Relaxed structures from a DFT study of interstitial Mo in ScAl7N8 (Cm)

They can include metastable forms and reference structures, such as a clean host or a free molecule. Learned potentials proposed many of the starting structures, and made any amorphous part.

A periodic cell (Al56MoN64Sc8, charge -2, atomic moments summing to 1.5 μB), relaxed in r2SCAN:
129
Lattice="-10.0372 -6.3218 -0.0035 10.0372 -6.3218 0.0035 0.0141 -6.3218 10.9645" pbc="T T T"
Sc 0 -12.634 -0.001
N -2.979 -9.479 0.007
Al 0.01 -9.477 0.041
N 1.953 -9.477 0.046
Al -4.989 -6.304 0.017
N -3.05 -6.333 0.03
Al 5.056 -6.33 0.018
N 6.997 -6.305 0.029
Al 0.029 -3.16 0.007
N 1.997 -3.159 0.003
Sc 5.02 -9.475 0.056
Al 2.56 -11.07 0.949
Al -7.48 -7.859 0.903
Al 2.565 -7.885 0.949
Al 7.547 -7.91 0.926
N -5.608 -7.775 0.945
Al 2.568 -4.778 0.91
Al -2.493 -4.728 0.924
N -0.62 -4.644 0.944
N -0.619 -1.676 0.941
Al -2.481 -11.042 0.95
N -0.596 -10.974 0.972
N -0.598 -7.978 0.973
Al -2.483 -7.918 0.954
N 4.439 -7.792 1.017
N 4.442 -4.86 0.965
N -5.602 -4.84 1.013
N -3.087 -11.059 2.745
Al 0.068 -11.038 2.72
Al -5.024 -7.896 2.726
Al 0.068 -7.915 2.721
N 6.958 -7.882 2.743
Al 9.985 -7.875 2.699
N -8.219 -7.826 2.656
N -3.082 -4.76 2.742
Al -0.05 -4.764 2.697
N 1.825 -4.808 2.662
N 1.969 -11.051 2.751
Al -5.01 -11.041 2.763
N -3.102 -7.907 2.752
N 1.969 -7.901 2.751
Al 5.04 -7.851 2.788
Al -5 -4.779 2.785
N -5.921 -9.458 3.27
Al -7.749 -9.476 3.356
N -0.532 -9.477 3.442
N -0.63 -3.159 3.495
Al -2.433 -12.631 3.638
N -0.529 -12.621 3.627
Al 2.505 -12.645 3.641
Al -2.444 -9.487 3.646
Al 7.504 -9.481 3.631
N -5.65 -6.352 3.58
Al -2.44 -6.335 3.646
N -0.535 -6.336 3.634
Al 2.517 -6.31 3.644
N 4.395 -6.282 3.586
Al 2.574 -9.476 3.674
N 4.505 -9.477 3.662
Al -6.009 -9.441 5.14
N -7.94 -9.476 5.342
Sc -0.001 -3.162 5.43
N -2.785 -12.748 5.454
Al 0.018 -12.663 5.485
N 1.935 -12.638 5.466
Sc -4.868 -12.381 5.51
N -2.247 -9.468 5.487
Sc -0.131 -9.475 5.479
N 2.08 -9.476 5.484
Al 5.047 -9.475 5.516
N 7.026 -9.487 5.489
Sc -4.906 -6.56 5.515
Al 0.026 -6.297 5.49
N 1.944 -6.312 5.469
N -2.815 -6.241 5.462
Mo -4.098 -9.562 6.238
Al -2.436 -14.258 6.421
Al -2.306 -11.215 6.439
Al 2.579 -11.053 6.39
N 4.483 -11.037 6.419
Al 7.594 -11.042 6.422
Al 2.584 -7.899 6.391
N 4.487 -7.913 6.42
Al -2.319 -7.776 6.436
N -0.529 -14.182 6.479
Al 2.38 -14.156 6.491
N -0.447 -11.24 6.526
Al -7.635 -11.111 6.478
N -0.449 -7.715 6.527
N -0.538 -4.783 6.477
N -5.845 -10.915 6.58
N -5.869 -8.014 6.572
N -3.061 -14.24 8.235
N 2.001 -11.091 8.242
Al 5.059 -11.071 8.192
N 6.98 -11.043 8.237
Al -4.975 -7.996 8.218
N 1.998 -7.875 8.243
Al 5.055 -7.9 8.19
Al -0.008 -17.386 8.263
Al -0.015 -14.214 8.267
N 1.86 -14.211 8.3
N -8.166 -11.067 8.286
N -3.056 -11.07 8.308
Al 0.098 -11.102 8.252
Al -5.019 -11.005 8.275
N -3.018 -7.884 8.299
Al 0.093 -7.859 8.252
N -0.633 -12.645 9.049
N 4.432 -9.485 8.999
Al 2.621 -12.66 9.135
N 4.529 -12.667 9.138
Al -7.438 -12.63 9.134
N -5.529 -12.635 9.145
N -5.695 -9.479 9.141
Al -2.405 -9.479 9.134
N -0.474 -9.483 9.131
Al 2.551 -9.483 9.101
N -0.619 -6.309 9.052
Al -2.464 -15.803 9.153
N -0.559 -15.801 9.172
Al 2.481 -15.797 9.157
Al -2.511 -12.65 9.152
Al 7.539 -12.628 9.152
N 2.091 -12.658 10.944
N -7.955 -12.619 10.943
Sc 0.021 -12.644 10.958
N -2.939 -9.478 10.958
Sc 4.998 -9.483 10.963

A periodic cell (Al56MoN64Sc8, charge -3, atomic moments summing to 2 μB), relaxed in r2SCAN:
129
Lattice="-10.0372 -6.3218 -0.0035 10.0372 -6.3218 0.0035 0.0141 -6.3218 10.9645" pbc="T T T"
N 1.914 -9.553 0
Al -0.053 -9.502 0.033
N -8.041 -6.29 0.009
Al -5.015 -6.328 0.037
N -3.06 -6.323 0.019
Sc 0.024 -6.284 0.029
Sc 4.639 -3.356 0.134
Al -2.699 -11.072 0.931
Al 2.527 -11.097 0.942
Al 7.646 -7.983 0.931
Al -2.522 -7.947 0.918
N 5.368 -5.18 0.93
Al -2.481 -4.746 0.941
N -0.678 -10.947 1.015
N -0.615 -7.988 0.987
Al 2.368 -8.017 0.961
Al -7.537 -7.879 0.969
N -5.63 -7.796 0.998
N 4.265 -7.715 1.044
N -5.616 -4.798 0.973
N -0.61 -4.59 1.018
N -0.554 -1.669 1.024
Al 3.671 -5.881 1.077
Mo 1.887 -4.507 1.232
Al -0.019 -11.03 2.741
Al -5 -7.865 2.736
N 6.909 -7.853 2.713
Al -5.018 -4.743 2.726
Al -4.891 -11.047 2.784
N 1.916 -11.029 2.765
Al -10.004 -7.918 2.761
N -3.099 -7.886 2.756
Al -0.027 -7.897 2.754
N 1.871 -7.94 2.798
Al 5.019 -7.858 2.761
N -8.118 -7.839 2.818
N -3.112 -4.744 2.757
N -2.998 -11.055 2.883
Al -0.157 -4.685 2.853
N 1.6 -4.627 3.372
N 4.391 -6.288 3.546
Al -7.405 -9.452 3.616
N -0.624 -9.461 3.572
Al 7.442 -9.441 3.646
N -5.649 -6.294 3.558
Al 2.461 -6.241 3.581
N -0.77 -3.074 3.573
Al -2.422 -12.639 3.679
N -0.518 -12.637 3.682
Al 2.499 -12.603 3.667
N -5.475 -9.45 3.692
Al -2.494 -9.458 3.672
Al 2.549 -9.475 3.668
N 4.477 -9.46 3.664
Al -2.497 -6.328 3.657
N -0.625 -6.346 3.68
Sc -9.9 -9.493 5.383
N -2.946 -12.668 5.5
Al 0.045 -12.661 5.521
N 2.006 -12.626 5.527
Sc 5.013 -12.632 5.499
Al -4.967 -9.464 5.538
N -3.01 -9.479 5.523
Sc 0.006 -9.495 5.485
N 2.078 -9.492 5.493
Al 5.032 -9.474 5.522
N 6.955 -9.472 5.498
N -7.843 -9.417 5.532
N -2.962 -6.306 5.488
Al 0.076 -6.305 5.476
N 2.024 -6.346 5.518
Sc 5.013 -6.328 5.485
Al -2.444 -14.233 6.432
Al -2.466 -11.09 6.436
Al -7.446 -11.038 6.404
Al 2.561 -11.045 6.445
Al 7.599 -11.045 6.392
Al -2.44 -7.884 6.397
Al 2.575 -7.909 6.411
N -0.561 -7.798 6.428
N -0.554 -4.794 6.41
N -0.553 -14.176 6.454
Al 2.604 -14.215 6.468
N -0.582 -11.175 6.478
N -5.558 -10.974 6.476
N 4.438 -10.956 6.479
N -5.546 -7.974 6.508
N 4.452 -7.995 6.491
N -3.073 -14.238 8.235
Al 0.041 -14.206 8.233
N 1.952 -14.204 8.239
N -8.066 -11.062 8.214
Al -4.995 -11.066 8.25
N -3.085 -11.059 8.245
Al 0.037 -11.091 8.24
N 1.943 -11.084 8.236
N 7.005 -11.052 8.207
Al -9.958 -11.04 8.17
Al 5.092 -11.027 8.231
N -3.017 -7.922 8.192
Al 0.086 -7.892 8.181
N 1.969 -7.881 8.18
Al -4.984 -14.254 8.27
Al -4.928 -7.936 8.272
N -0.496 -6.304 8.915
Al 7.699 -12.654 8.987
N -0.627 -12.645 9.03
N -5.654 -9.504 9.025
N 4.408 -9.501 9.043
N -0.535 -15.808 9.133
Al 2.503 -15.804 9.122
Al -2.506 -12.652 9.138
Al 2.624 -12.645 9.138
N 4.546 -12.621 9.09
Al -2.432 -9.485 9.127
N -0.536 -9.473 9.097
Al 2.522 -9.462 9.07
Al -2.476 -15.803 9.179
N -5.563 -12.653 9.154
Al -7.498 -12.65 9.159
Al 5.559 -12.955 10.712
N 7.43 -12.744 10.834
N 1.897 -9.205 10.77
N -3.04 -15.78 10.949
N 2.09 -12.822 10.887
Al 0.025 -9.42 10.945
Sc 5.022 -15.688 10.952
Sc 9.905 -12.615 10.951
N -2.915 -9.528 10.955

A periodic cell (Al28MoN32Sc4), relaxed in r2SCAN:
65
Lattice="-5.0116 6.3218 5.4805 5.0116 6.3218 -5.4805 -5.0257 6.3218 -5.484" pbc="T T T"
Al 0.011 11.082 -8.233
N -0.727 9.625 -7.356
Al -2.466 12.643 -7.358
Al -2.589 9.528 -7.309
N -0.531 12.643 -7.316
Al -2.589 15.758 -7.31
N -2.994 12.643 -5.611
Sc -5.014 6.321 -5.479
Al 0.049 6.321 -5.472
N 1.996 6.321 -5.462
N -3.052 9.487 -5.462
Sc 0.033 9.529 -5.475
N 2.109 9.528 -5.464
N -3.052 15.8 -5.462
Al -4.975 9.495 -5.447
Al -4.975 15.791 -5.447
N -0.583 7.84 -4.569
Al -2.467 7.9 -4.558
Al 2.558 7.927 -4.562
Al -2.454 11.08 -4.551
Al -2.454 14.206 -4.552
N -5.603 7.999 -4.508
N -5.553 10.985 -4.459
N -0.58 11.172 -4.477
N -5.554 14.301 -4.459
N -5.603 17.287 -4.508
Mo -4.129 12.643 -3.643
Al 0.024 4.755 -2.815
N 1.914 4.762 -2.777
Al -5 7.882 -2.752
Al 0.024 7.887 -2.815
N 1.915 7.881 -2.777
N -3.105 4.728 -2.749
N -3.105 7.915 -2.749
Al 0.031 11.077 -2.721
Al -5.072 10.822 -2.607
N -3.108 10.918 -2.626
N -3.109 14.368 -2.626
Al -5.072 14.464 -2.608
N -0.721 6.321 -2.174
Al -2.563 6.321 -1.914
N -5.738 9.339 -1.876
N -0.607 12.643 -1.927
Al -2.413 3.213 -1.81
N -0.497 3.191 -1.828
Al -2.413 9.429 -1.81
N -0.497 9.451 -1.828
Al -7.45 12.643 -1.82
N -5.531 12.643 -1.818
Al -2.475 12.643 -1.828
Sc -0.146 6.321 -0.256
Al -4.98 6.321 0.018
N -2.984 6.321 -0.002
Sc -4.978 9.435 0.006
N -2.903 9.437 0.016
N -7.957 12.643 -0.005
Al -2.454 11.038 0.919
Al -7.478 11.065 0.923
N -5.595 11.124 0.912
Al -2.426 4.743 0.974
N -5.592 7.792 1.003
Al -2.426 7.899 0.974
N -3.063 4.751 2.772
Al -4.981 7.887 2.76
N -3.063 7.891 2.772

A periodic cell (Al56MoN64Sc8, charge -2, atomic moments summing to 1.5 μB), relaxed in r2SCAN with forces of up to 0.25 eV/Å left:
129
Lattice="-10.0372 -6.3218 -0.0035 10.0372 -6.3218 0.0035 0.0141 -6.3218 10.9645" pbc="T T T"
N -2.935 -9.481 0.014
Al 0.033 -9.491 0.049
Al -4.986 -6.315 0.019
N -3.037 -6.315 0.035
Sc 0 -6.313 0.019
N 2.064 -6.34 0.01
Al 5.038 -6.331 0.031
N 7.001 -6.323 0.025
Sc 10.018 -6.321 0.025
N 1.945 -3.172 0.034
Sc 5.042 -3.18 0.003
Al 0.005 -3.149 0.048
Al 2.546 -11.055 0.895
Al -7.48 -7.928 0.855
Al -2.434 -7.916 0.944
N -5.594 -7.826 0.931
N -5.602 -4.808 0.944
Al 2.527 -4.767 0.945
Al -2.448 -4.712 0.94
Al -2.459 -11.046 0.952
N -0.587 -10.966 1.009
N -0.56 -7.993 0.999
Al 2.528 -7.901 0.951
Al 7.577 -7.92 0.96
N 4.41 -7.816 0.981
N 4.407 -4.845 0.974
N -0.577 -4.641 1.006
N -0.586 -1.671 1.021
N -8.052 -7.996 2.608
N -3.145 -11.054 2.73
N 1.945 -11.06 2.686
Al -4.882 -7.945 2.673
N -3.014 -7.915 2.735
Al 5.017 -7.905 2.733
N 6.899 -7.918 2.737
Al 5.008 -4.76 2.729
Al -4.906 -4.728 2.685
N -3.025 -4.719 2.738
Al 0.07 -14.204 2.829
Al 0.004 -11.063 2.804
Al 0.009 -7.925 2.781
N 1.931 -7.942 2.77
N 1.932 -4.755 2.75
Al 0.015 -4.705 2.786
Al -7.232 -6.448 3.235
N -5.403 -6.353 3.356
N -0.737 -12.638 3.547
N 4.379 -6.333 3.534
Al -2.564 -12.645 3.565
Al -7.446 -9.498 3.636
N -5.529 -9.481 3.609
N -0.651 -9.478 3.564
N 4.503 -9.502 3.642
Al 2.486 -6.337 3.649
N -0.608 -3.14 3.587
Al -2.519 -9.495 3.656
Al 2.606 -9.508 3.658
Al 7.556 -9.465 3.664
Al -2.481 -6.313 3.679
N -0.54 -6.317 3.666
Mo 1.732 -11.84 5.014
N 1.05 -13.609 5.299
Sc 4.74 -12.554 5.441
Sc 0.142 -15.596 5.516
Al -0.632 -12.788 5.547
N -2.92 -12.66 5.473
N -7.811 -9.59 5.456
Sc 0.025 -9.607 5.496
Al -5.065 -9.461 5.49
N -3.1 -9.47 5.488
N 2.164 -9.491 5.514
Al 5.043 -9.458 5.5
N 6.936 -9.49 5.469
N -3.023 -6.3 5.476
Al 0.012 -6.303 5.516
N 1.986 -6.346 5.501
Sc 5.025 -6.315 5.463
Al 2.494 -14.154 6.364
Al -7.461 -11.088 6.418
Al 7.568 -11.068 6.399
Al -2.499 -7.859 6.389
Al 2.552 -7.907 6.421
N -0.589 -7.829 6.447
N -0.572 -4.784 6.437
Al -2.674 -14.307 6.517
N -5.559 -10.998 6.476
Al -2.587 -11.022 6.467
N -5.611 -7.976 6.452
N 4.451 -7.955 6.487
N -0.753 -11.177 6.558
N 4.625 -10.848 6.604
N -0.91 -14.258 6.681
Al 2.796 -10.893 6.801
N 1.899 -14.206 8.245
N -8.105 -11.075 8.223
Al 0.011 -11.09 8.246
Al -5.021 -11.037 8.246
Al -4.992 -7.9 8.19
N -3.079 -7.904 8.232
Al 0.019 -7.887 8.207
N 1.943 -7.882 8.244
Al 0.009 -4.745 8.201
N -3.189 -14.239 8.335
Al -0.012 -14.201 8.261
N -3.132 -11.039 8.288
Al 5.155 -11.023 8.315
N 7.031 -11.036 8.281
Al 4.982 -7.907 8.277
N 1.911 -11.015 8.434
N -5.668 -9.457 9.004
N -0.602 -6.325 9.031
Al 2.484 -15.786 9.092
Al 2.577 -12.655 9.14
Al -7.485 -12.621 9.129
Al -2.532 -12.64 9.139
N -0.652 -12.634 9.074
Al 7.559 -12.648 9.13
Al -2.439 -9.466 9.136
N 4.362 -9.476 9.073
Al -2.407 -15.791 9.164
N -0.508 -15.811 9.191
N -5.58 -12.622 9.157
N 4.511 -12.635 9.152
N -0.533 -9.469 9.155
Al 2.487 -9.44 9.21
Sc 5.025 -15.782 10.926
N -7.965 -12.644 10.945
N 1.992 -15.8 10.961
N -2.94 -9.473 10.959

A periodic cell (Al56MoN64Sc8, charge -2, atomic moments summing to 1.2 μB), relaxed in r2SCAN with forces of up to 0.18 eV/Å left:
129
Lattice="-10.0372 -6.3218 -0.0035 10.0372 -6.3218 0.0035 0.0141 -6.3218 10.9645" pbc="T T T"
Al 0.031 -9.474 0.03
N 2.039 -9.489 0.017
Al 4.987 -6.292 0.042
N 6.946 -6.31 0.009
Sc -0.249 -6.077 0.124
Al -3.234 -5.068 0.804
Al -2.466 -11.061 0.926
Al 2.602 -11.069 0.93
Al -2.501 -7.981 0.902
Al -7.446 -7.88 0.926
Al 2.507 -7.838 0.936
N -5.407 -4.882 0.95
Al 2.354 -4.728 0.943
N -0.563 -10.995 0.959
N -0.6 -7.984 0.971
Al 7.427 -7.862 0.973
N -5.605 -7.839 1.047
N 4.402 -7.778 1.023
N 4.365 -4.855 1.023
N 0.471 -4.375 0.982
N -0.705 -1.73 1.019
Mo -1.499 -3.766 1.502
Al 0.036 -11.063 2.71
N 1.971 -11.065 2.727
N -8.114 -7.944 2.733
N -3.051 -7.87 2.743
Al 0.032 -7.946 2.728
Al 5.018 -4.758 2.747
Al 0.024 -1.627 2.747
N -3.083 -11.061 2.751
Al 4.98 -11.081 2.816
Al -4.951 -7.879 2.754
N 1.944 -7.923 2.764
Al 5.011 -7.867 2.773
N 6.884 -7.815 2.827
Al 0.251 -4.835 2.824
N -3.202 -4.749 2.84
N 2.113 -4.757 2.937
N -0.609 -9.514 3.538
N -5.682 -6.34 3.547
N -0.627 -3.24 3.523
Al 2.487 -12.673 3.633
Al -2.498 -9.474 3.628
Al 2.555 -9.486 3.649
Al -2.339 -6.278 3.578
N 4.422 -6.327 3.597
N -0.514 -12.658 3.65
Al -2.444 -12.609 3.663
Al -7.4 -9.479 3.694
N -5.491 -9.456 3.685
N 4.454 -9.476 3.66
Al 7.462 -9.449 3.671
N -0.427 -6.397 3.727
Al 2.562 -6.358 3.704
Sc -4.956 -6.34 5.444
N -2.89 -6.334 5.45
Al 0.03 -12.657 5.504
N 1.974 -12.658 5.479
Sc -4.982 -12.638 5.497
N -2.914 -12.632 5.492
N -7.945 -9.462 5.503
Al -4.951 -9.469 5.515
N -2.995 -9.478 5.501
Sc -0.01 -9.477 5.49
N 2.066 -9.503 5.467
Al 5.055 -9.503 5.497
N 7.003 -9.485 5.51
N 2.018 -6.338 5.539
Sc 0.018 -3.165 5.452
Al 0.072 -6.348 5.554
Al -2.432 -14.218 6.406
Al 2.563 -14.225 6.438
Al -2.44 -11.072 6.441
Al 2.562 -11.078 6.398
Al 7.607 -11.093 6.407
Al -7.471 -11.043 6.423
N 4.45 -11.009 6.429
N 4.453 -8.015 6.421
Al -2.426 -7.883 6.44
Al 2.576 -7.933 6.399
N -0.561 -14.143 6.47
N -0.563 -11.169 6.462
N -5.588 -10.953 6.451
N -5.582 -7.976 6.461
N -0.553 -7.815 6.516
N -0.552 -4.83 6.462
N -3.051 -14.269 8.178
N 1.932 -14.207 8.231
Al -10.02 -11.072 8.233
N -8.114 -11.076 8.225
N -3.09 -11.064 8.236
Al 0.05 -11.105 8.229
N 1.967 -11.086 8.203
Al 5.089 -11.086 8.191
N 6.985 -11.083 8.207
Al -4.991 -11.043 8.208
Al -4.976 -7.916 8.221
N -3.07 -7.937 8.243
N 1.978 -7.905 8.176
Al 5.096 -7.941 8.166
Al 0.024 -14.191 8.26
Al 0.07 -7.893 8.29
N 4.498 -9.506 8.922
N -5.589 -12.67 9.024
N -0.644 -12.638 9.045
N -5.673 -9.482 8.972
Al 2.638 -9.481 9.004
N -0.637 -6.304 9.024
Al -2.46 -15.828 9.14
N -0.523 -15.802 9.148
Al 2.49 -15.802 9.098
Al -7.481 -12.663 9.08
Al -2.523 -12.687 9.077
Al 7.529 -12.66 9.131
N 4.492 -12.649 9.138
N -0.514 -9.521 9.085
Al 2.552 -12.647 9.169
Al -2.417 -9.522 9.182
N -3.29 -12.932 10.79
N 2.376 -9.393 10.828
Al 0.395 -9.266 10.783
N -3 -15.868 10.946
Sc 4.914 -15.733 10.922
Al -5.183 -12.794 10.864
N 2.034 -12.674 10.94
N -7.818 -12.603 10.947
Sc 4.873 -9.523 10.95
Sc 0.052 -6.444 10.942
N -3.091 -9.482 10.957

A periodic cell (Al56MoN64Sc8, charge -1, atomic moments summing to 0.7 μB), relaxed in r2SCAN with forces of up to 0.11 eV/Å left:
129
Lattice="-10.0372 -6.3218 -0.0035 10.0372 -6.3218 0.0035 0.0141 -6.3218 10.9645" pbc="T T T"
Al 0.03 -9.46 0.035
N 2.022 -9.492 0.028
Sc -10.019 -6.336 0.013
N 6.954 -6.303 0.018
Al 4.976 -6.291 0.051
Sc -0.243 -6.132 0.121
Al -3.161 -5.041 0.803
Al -2.49 -11.053 0.946
Al 2.592 -11.074 0.94
Al -2.506 -7.987 0.923
Al 7.462 -7.859 0.946
Al 2.51 -7.844 0.947
N -0.585 -1.725 0.937
N -0.594 -10.973 0.981
N -0.613 -7.994 0.993
Al -7.467 -7.872 0.956
N -5.625 -7.841 1.043
N 4.403 -7.778 1.03
N -5.457 -4.887 0.955
N 4.346 -4.837 1.023
Al 2.344 -4.742 0.972
N 0.455 -4.5 1.051
Mo -1.484 -3.688 1.535
Al 0.029 -11.057 2.734
N 1.959 -11.063 2.739
Al 0.03 -7.94 2.744
Al 0.045 -1.62 2.744
N -3.101 -11.066 2.758
Al 4.983 -11.083 2.808
N -8.103 -7.94 2.76
Al -4.969 -7.877 2.763
N -3.067 -7.875 2.753
N 1.939 -7.921 2.774
Al 5.027 -7.874 2.772
N 6.912 -7.832 2.808
N -3.187 -4.76 2.821
Al 4.998 -4.759 2.761
Al 0.266 -4.832 2.868
N 2.128 -4.752 2.97
N -0.625 -9.508 3.543
N -0.619 -3.224 3.538
N -0.52 -12.661 3.648
Al -2.517 -9.48 3.64
N -5.682 -6.333 3.553
Al -2.379 -6.294 3.615
N 4.432 -6.34 3.604
Al 2.487 -12.664 3.651
Al -2.451 -12.615 3.67
Al -7.397 -9.473 3.721
N -5.494 -9.453 3.696
Al 2.558 -9.484 3.66
N 4.464 -9.479 3.669
Al 7.461 -9.458 3.704
N -0.464 -6.378 3.714
Al 2.572 -6.365 3.717
Al 0.025 -12.655 5.513
N 1.972 -12.652 5.496
Sc -4.988 -12.644 5.509
N -2.92 -12.636 5.499
N -7.949 -9.46 5.522
Al -4.959 -9.472 5.528
N -3.007 -9.481 5.51
Sc -0.012 -9.483 5.484
N 2.062 -9.498 5.481
Al 5.039 -9.498 5.515
N 6.99 -9.487 5.527
Sc -4.984 -6.333 5.462
N -2.917 -6.331 5.463
Al 0.059 -6.336 5.544
N 2.004 -6.336 5.546
Sc 0.019 -3.161 5.471
Al -2.441 -14.218 6.42
Al -2.448 -11.073 6.445
Al 2.552 -11.069 6.42
Al 7.592 -11.094 6.425
Al -7.473 -11.043 6.433
N 4.435 -8.012 6.448
Al -2.453 -7.886 6.439
Al 2.559 -7.926 6.42
Al 2.561 -14.225 6.453
N -0.57 -14.14 6.481
N -0.57 -11.162 6.469
N -5.59 -10.959 6.466
N 4.437 -10.998 6.452
N -5.585 -7.978 6.474
N -0.58 -7.811 6.479
N -0.565 -4.832 6.475
N -3.067 -14.268 8.195
N 1.927 -14.199 8.241
Al -10.015 -11.07 8.239
N -8.112 -11.065 8.236
N -3.084 -11.059 8.249
Al 0.049 -11.099 8.23
N 1.957 -11.079 8.226
Al 5.074 -11.081 8.21
N 6.979 -11.079 8.229
Al -4.991 -11.04 8.224
Al -4.976 -7.915 8.231
Al 0.039 -7.882 8.218
N 1.941 -7.887 8.206
Al 5.076 -7.941 8.191
Al 0.023 -14.188 8.266
N -3.064 -7.935 8.254
N -0.645 -12.63 9.048
N -5.673 -9.48 8.986
Al 2.598 -9.468 9.032
N 4.462 -9.503 8.961
N -0.609 -6.325 9.047
Al -2.462 -15.824 9.149
Al 2.489 -15.791 9.111
N -5.596 -12.666 9.057
Al -2.523 -12.684 9.081
Al 7.535 -12.659 9.139
Al -7.487 -12.645 9.094
N -0.488 -9.48 9.095
N -0.53 -15.802 9.16
Al 2.553 -12.647 9.177
N 4.494 -12.649 9.15
Al -2.415 -9.515 9.19
N -3.264 -12.917 10.817
Al 0.313 -9.432 10.83
N 2.228 -9.345 10.845
Sc 4.911 -15.741 10.936
Al -5.153 -12.786 10.886
N 2.037 -12.68 10.946
N -3.006 -15.861 10.958
N -7.898 -12.618 10.957
N -3.091 -9.478 10.961
Sc 4.905 -9.517 10.964

A periodic cell (Al56MoN64Sc8, charge -1, atomic moments summing to 0.5 μB), relaxed in r2SCAN with forces of up to 0.20 eV/Å left:
129
Lattice="-10.0372 -6.3218 -0.0035 10.0372 -6.3218 0.0035 0.0141 -6.3218 10.9645" pbc="T T T"
Al 0.005 -9.496 0.018
N 1.916 -9.477 0.003
Sc -4.988 -9.391 0.04
N -2.45 -6.313 0.008
Sc -0.179 -6.319 0.018
N 1.994 -6.317 0.005
Al 5.017 -6.314 0.028
N 6.992 -6.321 0.025
N 1.935 -3.172 0.008
Al 0.005 -3.147 0.019
Sc -4.943 -3.258 0.147
Al -2.469 -11.071 0.946
Al -2.373 -7.968 0.913
Al 2.509 -7.874 0.929
N 4.383 -7.788 0.949
Al 2.511 -4.77 0.935
Al -2.36 -4.65 0.926
N -0.568 -11.008 0.997
Al 2.386 -11.002 1
N -0.518 -8.071 1.041
Al -7.631 -7.978 1.009
Al 7.582 -7.897 0.961
N -5.859 -4.838 1.039
N 4.421 -4.794 0.974
N -0.494 -4.575 1.043
N -0.548 -1.632 1.005
N -5.798 -7.868 1.096
Mo -4.199 -6.305 1.573
Al 5.031 -10.746 2.735
Al 5.055 -7.95 2.69
Al 5.027 -4.804 2.737
Al -0.011 -14.229 2.793
N -3.094 -11.084 2.759
Al -0.024 -11.051 2.785
N 1.863 -11.037 2.813
N -8.149 -7.925 2.819
N -3.104 -7.935 2.786
Al 0.04 -7.943 2.774
N 1.93 -7.924 2.773
N 6.987 -7.865 2.779
N -2.997 -4.746 2.815
Al 0.036 -4.718 2.782
N 1.941 -4.741 2.78
Al -5.104 -8.038 2.87
N 4.401 -6.359 3.53
N -5.603 -6.285 3.474
Al 2.519 -12.626 3.631
N -0.66 -9.492 3.571
Al 2.521 -6.341 3.639
N -0.623 -3.151 3.586
Al -2.463 -12.637 3.685
N -0.552 -12.637 3.699
N -5.592 -9.577 3.735
Al -7.505 -9.518 3.695
Al -2.532 -9.5 3.654
Al 2.522 -9.462 3.708
Al 7.534 -9.467 3.659
Al -2.42 -6.335 3.692
N -0.512 -6.34 3.677
N 4.402 -9.393 3.812
N -2.98 -12.643 5.502
Al 0.041 -12.641 5.524
N 2.014 -12.642 5.501
Sc 4.993 -12.623 5.458
N -7.988 -9.481 5.507
N -3.046 -9.496 5.514
Sc -0.047 -9.483 5.501
N 2.014 -9.49 5.518
N 6.995 -9.471 5.523
Sc 10.018 -9.484 5.516
N -2.982 -6.325 5.495
Al 0.026 -6.33 5.516
N 1.985 -6.327 5.507
Sc 4.983 -6.335 5.481
Al -4.99 -9.503 5.557
Al 5.045 -9.466 5.573
Al -2.476 -14.198 6.448
Al 2.568 -14.24 6.443
Al 7.543 -11.081 6.435
Al -7.492 -11.045 6.427
Al 2.553 -11.042 6.445
Al -2.503 -7.886 6.435
Al 2.536 -7.933 6.428
N -0.589 -14.127 6.474
N -0.596 -11.162 6.475
Al -2.482 -11.091 6.45
N -5.615 -10.979 6.49
N 4.435 -10.966 6.5
N -5.588 -7.99 6.476
N 4.413 -7.992 6.504
N -0.623 -7.8 6.469
N -0.615 -4.849 6.465
Al -5.003 -14.229 8.244
Al 0.066 -14.207 8.225
N 1.966 -14.222 8.244
Al 0.061 -11.081 8.222
N 1.959 -11.072 8.244
Al 10.018 -11.063 8.222
N -8.161 -11.046 8.211
N 6.947 -11.047 8.249
N -3.089 -7.917 8.242
Al -0.021 -7.903 8.217
N 1.873 -7.924 8.21
N -3.095 -14.22 8.259
N -3.093 -11.065 8.256
Al -5.003 -11.045 8.253
Al 5.033 -11.039 8.268
Al -5.003 -7.936 8.269
Al -7.597 -12.649 8.986
N -5.71 -12.647 9.015
N -0.551 -12.645 8.961
N -0.634 -6.322 9.027
Al -2.444 -15.799 9.139
N -0.536 -15.796 9.131
Al 2.532 -15.81 9.148
Al -2.436 -12.639 9.132
Al 7.507 -12.647 9.135
N -5.631 -9.501 9.081
Al -2.437 -9.486 9.134
N -0.521 -9.492 9.126
Al 2.503 -9.483 9.138
N 4.388 -9.462 9.07
Al 2.555 -12.644 9.173
N 4.484 -12.639 9.15
N -7.887 -12.672 10.914
Al -5.817 -12.651 10.86
N -2.825 -9.431 10.943
Sc 0.029 -6.324 10.942
N -2.887 -15.841 10.96
